Computed values

Crystal; Space group; System; Method; Remark; Result; experiment
ordered CdTe0.5Se0.5; #160; (01-18) facet; DFT (r2SCAN); -; surface energy 0.29 J/m²; -
In5Pd5Ni10N3; #123; neutral vacancy on the N sublattice, N-rich chemical potentials; DFT (r2SCAN); -; formation energy 0.43 eV; -
Sr2SnSe3; P-3m1; (0001) surface; DFT (r2SCAN); may be polar; surface energy 1.43 J/m²; -
VTiO4; #12; -; r2SCAN+U; -; "free energy of adsorbed OH 0.57 eV; overpotential of oxygen evolution 0.97 V; free energy of the step from OH to O 1.21 eV; distance from 1.6 eV of the free energy of the step from OH to O 0.39 eV"; -
Bi8Pb4TlNi4; #6; -; DFT (r2SCAN); -; "shear modulus 6 GPa; Young's modulus 16 GPa"; -
WC-type niobium(III) nitride; #187; neutral vacancy on the N sublattice, N-rich chemical potentials; DFT (r2SCAN); -; formation energy 4.69 eV; -
burnt lime (CaO); #194; -; DFT (r2SCAN); -; "shear modulus 69 GPa; Young's modulus 171 GPa"; "CaO (Fm-3m): Young's modulus 181 GPa (polycrystal, 273 K); CaO (rock salt, Fm-3m): shear modulus 81.12 GPa (298 K, Hill average of single-crystal constants, pulse ultrasonics)"
Co2Y2CaSi3O12; #142; -; r2SCANh; -; magnetic moment 0.00 μB per atom; -